DFT results

| Crystal | Space group | System | Method | Remark | ΔE_f [eV/atom] | expt. |
|---|---|---|---|---|---|---|
| Ca2NiCuSn4 | Amm2 | - | OFR2 | doubtful: it includes the strain energy of another functional's geometry | -0.4 | - |
| Zr5NbB3C2 | C2/m | - | MACE-MPA-0 (machine-learned potential) | - | -0.6 | - |
| Ag2CdGeS4 | Pna21 | - | hybrid DFT (HSE06) | - | -0.5 | - |
| Si3C | P-6m2 | - | N12 | doubtful: it includes the strain energy of another functional's geometry | 0.4 | - |
| SrCa4O5 | C2/m | - | DFT-PBEsol | - | -3.0 | - |
| Mg2AgPd3Zn2 | Fmmm | - | DFT-PBEsol | - | -0.5 | - |
| Sr3Pd4Bi2Sb2 | P-3m1 | - | DFT-PBEsol | - | -0.7 | - |
| LiMgCl2Br | P21/m | - | hybrid DFT (HSE06) | - | -1.9 | - |
| MoReS2Te2 | Cm | - | SOGGA11 | doubtful: it includes the strain energy of another functional's geometry | -0.4 | - |
| Cd6ZnSe3Te4 | Cm | - | SG4 | doubtful: it includes the strain energy of another functional's geometry | -0.4 | - |
| PtNi2CuAl2 | P4mm | - | DFT-PBEsol | - | -0.5 | - |
| Y4ZnAl3 | P4/mmm | - | r²SCAN+SOC | - | -0.5 | - |
| Ca5Mg3C16 | Fmmm | - | DFT (r2SCAN) | - | 0.0 | - |
| Y4InSnC2 | P-6m2 | - | DFT-PBEsol | - | -0.5 | - |
| Au4In3Sn3 | P3m1 | - | revTPSS | doubtful: it includes the strain energy of another functional's geometry | -0.2 | - |
| Cd3Al2GaAs3Se3 | Cm | - | DFT (LDA) | doubtful: it includes the strain energy of another functional's geometry | -0.5 | - |
| TlCuSe | P4/nmm | - | r²SCAN+rVV10 | - | -0.3 | formation enthalpy -81.37 kJ/mol (298 K, EMF) |
| ScInS3 | P2_1/m | atomically thin sheet, 1 layer | vdW-DF2 | doubtful: it includes the strain energy of another functional's geometry | -1.3 | - |
| CdSnAsSb | I2_12_12_1 | - | AM05 | - | 0.0 | - |
| Ca3Pt2In3 | P-62m | - | r²SCAN+SOC | - | -0.7 | - |
| Ta2RuNiSi2 | R3m | - | r²SCAN+rVV10 | - | -0.5 | - |
| PbClBr | Pnma | - | hybrid DFT (HSE06) | - | -1.1 | - |
| K2CdGeO4 | I-4 | - | vdW-DF2 | doubtful: it includes the strain energy of another functional's geometry | -1.8 | - |
| Zr12AlIn5N6 | P-62m | - | hybrid DFT (HSE06) | doubtful: it includes the strain energy of another functional's geometry | -1.2 | - |
| Ni2V2O7 (nickel(II) pyrovanadate) | C2/c | - | DFT (r2SCAN) | not the ground state | -2.0 | - |
| RaPtBr5Cl | Cm | - | DFT-PBEsol | - | -1.2 | - |
| Ti2VSe6 | C2/m | - | DFT (LDA) | doubtful: it includes the strain energy of another functional's geometry | -1.0 | - |
| Ba2Au3Zn4Ge | P-4m2 | - | DFT (r2SCAN) | - | -0.5 | - |
| V3W6Cr2 | C2/m | - | r²SCAN+rVV10 | doubtful: it includes the strain energy of another functional's geometry | 0.0 | - |
| MgIrCoAl | F-43m | - | PET-OMat-S (machine-learned potential) | - | -0.5 | - |
| Nb2Rh2AsP | P2_1/m | - | DFT-PBEsol | - | -0.8 | - |
| Ba3AlGaGeSi | Cc | - | DFT-PBEsol | - | -0.5 | - |